We ran DFT-PBEsol on ordered InP<sub>0.5</sub>Sb<sub>0.5</sub> in #115 (external pressure of 3 GPa) and found that its volume is 23 Å3/atom.
We ran r2SCAN+rVV10 on a 2D sheet of Re<sub>2</sub>S<sub>2</sub>SeTe (lattice parameters set to W<sub>2</sub>S<sub>2</sub>SeTe values) (remark: doubtful) and found that its work function Φ is 4.9 eV.
When K2SrPbSi2O7 in P3 is calculated with DFT-r2SCAN, the optical transition energy (median) is 9.655 eV.
We ran DFT-PBEsol on HfCuGe in #194 and found that its density of states within about 0.2 eV of the Fermi energy is 0.330 states/eV per atom.